Crystal; Symmetry; System; Theory; Remark; Result
B2 YMg; Pm-3m; -; r2SCAN+rVV10; -; magnetic moment per atom 0.00 μB/atom
monoclinic AgZn2GaSe4; Pc, #7; -; DD-RSH-CAM with spin-orbit coupling; -; computed difference between the lowest direct and fundamental band gaps (E_dir − E_g) in DD-RSH-CAM 0.00 eV
trigonal Cu2S (02-21); P-3m1, #164; -; r2SCAN+rVV10; -; surface energy γ 0.03 J/m²
Ti3CN2; C2/c; -; r2SCAN; -; computed band gap E_g 0.00 eV
MgIrIn; P42/mmc; (100) surface; r2SCAN; -; surface energy γ 1.16 J/m²
monoclinic MgSn(PO4)2; C2/m, #12; -; r2SCAN; -; "lattice thermal conductivity along the a axis at room temperature from the Boltzmann transport equation with r2SCAN 8.31 W/mK; component of the lattice thermal conductivity tensor along b at room temperature (DFT-r2SCAN, BTE) 10.58 W/mK; κ_L along c at room temperature (r2SCAN-BTE) 5.32 W/mK; Λ at κ_cum/κ_L = 0.5 (r2SCAN phonon BTE, 300 K) 28.7 nm; direction-averaged phonon thermal conductivity of the isotopically pure crystal at room temperature from the Boltzmann transport equation with r2SCAN 8.21 W/mK; τ_4ph⁻¹/τ_tot⁻¹ for heat-carrying modes (r2SCAN-BTE, T = 300 K) 5.7 %"
Li2In3Ge3; P63cm; (10-10) surface; PBEsol; -; surface energy γ 0.58 J/m²
perovskite CaCoH3; -; -; r2SCAN; -; "shear modulus G 69 GPa; E 166 GPa"
monoclinic Ba2MnO3; C2/c, #15; -; r2SCAN+U; -; "shear modulus G 36 GPa; E 93 GPa"
hexagonal YNbN2; P6_3/mmc, #194; temperature: 300; r2SCAN; without scattering by electrons; "r2SCAN-BTE phonon thermal conductivity at room temperature, maximised over all directions 92.68 W/mK; direction-averaged phonon thermal conductivity of the isotopically pure crystal at room temperature from the Boltzmann transport equation with r2SCAN 80.87 W/mK; lattice thermal conductivity along the a axis at room temperature from the Boltzmann transport equation with r2SCAN 92.68 W/mK; component of the lattice thermal conductivity tensor along b at room temperature (DFT-r2SCAN, BTE) 92.68 W/mK; κ_L along c at room temperature (r2SCAN-BTE) 57.17 W/mK"
orthorhombic CrAlGe (110); Fdd2, #43; -; r2SCAN; -; workfunction 4.43 eV
tetragonal LiBiSe2; I4_1/amd, #141; -; r2SCAN+rVV10; -; "shear modulus G 32 GPa; E 79 GPa"
TaNb5C6; C2/m; -; r2SCAN, for the best-conducting or the mean polarisation; above a zero of ε1 at 2.36 eV that is too damped to count; lowest plasmon energy ħω_p (highest-conductivity or averaged polarization) 18.01 eV
triclinic Ca(OF2)2(PF6)2; P-1, #2; -; the Bethe-Salpeter equation for an X-ray absorption spectrum (on r2SCAN's bands); -; X-ray absorption cross section at the first maximum of the oxygen K edge from the Bethe–Salpeter equation 10.17 Mb
cubic Os2TaGa; Fm-3m, #225; -; PBEsol; -; bulk modulus K 293 GPa
trigonal Na4Li2O; P-3m1, #164; -; r2SCAN; -; "mass per unit volume 1.27 g/cc; signed distance to the hull of all other phases (positive above) 189 meV atom⁻¹; cohesive energy (E_coh) 2.13 eV per atom; density of states at the Fermi level 0.25 per eV per atom"
hexagonal W4IrC3; P-6m2, #187; -; r2SCAN; -; atomic volume 11.6 Å^3/atom
LiTaO3; Pnma; -; r2SCANh; without LO-TO splitting; top zone-centre optical mode 844 1/cm
monoclinic VO2F; P2_1/c, #14; -; r2SCAN; -; "mass per unit volume 3.02 g/cc; cohesive energy (E_coh) 5.44 eV per atom"
monoclinic AgGeSbSe3; P2_1/c, #14; -; r2SCAN; -; atomic volume 26.3 Å^3/atom
schafarzikite-type MgSb2O4; -; temperature: 300; r2SCAN; -; "r2SCAN-BTE phonon thermal conductivity at room temperature, maximised over all directions 6.45 W/mK; direction-averaged phonon thermal conductivity of the isotopically pure crystal at room temperature from the Boltzmann transport equation with r2SCAN 4.58 W/mK; τ_4ph⁻¹/τ_tot⁻¹ for heat-carrying modes (r2SCAN-BTE, T = 300 K) 16.1 %; Λ at κ_cum/κ_L = 0.5 (r2SCAN phonon BTE, 300 K) 29.6 nm; lattice thermal conductivity along the a axis at room temperature from the Boltzmann transport equation with r2SCAN 3.54 W/mK; component of the lattice thermal conductivity tensor along b at room temperature (DFT-r2SCAN, BTE) 3.54 W/mK"
orthorhombic K2NaTeSe2Cl; Amm2, #38; -; DD-RSH-CAM with spin-orbit coupling; -; computed band gap E_g 2.39 eV
orthorhombic Ho2Ni3Si5 (021); Ibam, #72; spin-restricted; r2SCAN; -; workfunction 4.29 eV
LaInTe; P4/nmm; -; PBEsol; -; computed band gap E_g 0.00 eV